First-principles data

## Ba4Nb3O10 (space group I4/mmm)
r²SCAN results
mean Bader basin volume (Ba): 22.4 Å³
mean Bader basin volume (Nb): 10.0 Å³
mean Bader basin volume (O): 13.1 Å³

## Sc3MgCo2 (space group P4/mmm)
r²SCAN results
quadrupole coupling size (Co): 5.69 MHz
highest NQR line (Co): 1.22 MHz

## La2Pt3Ge (space group Fmmm)
r²SCAN results
electrons per atom (filled shells, La 5d): 2.0
band centre from the Fermi level (filled shells, La 5d): -2.83 eV
electrons per atom (filled shells, La 4f): 0.2
band centre from the Fermi level (filled shells, La 4f): -2.13 eV
electrons per atom (filled shells, Pt 5d): 9.0
band centre from the Fermi level (filled shells, Pt 5d): -3.31 eV

## Sc3HfFe8 (space group R3m)
r²SCAN results
sizes of spin moments (with spin-orbit coupling, Sc): 0.70 μB
sizes of spin moments (with spin-orbit coupling, Hf): 0.74 μB
sizes of spin moments (with spin-orbit coupling, Fe): 2.46 μB
net spin moment (with spin-orbit coupling): 13.66 μB per formula unit